[DFT (PBE)] ZrSi2O6 (C222, #21), +3.6% isotropic strain within the (001) plane: calculated band gap = 4.9 eV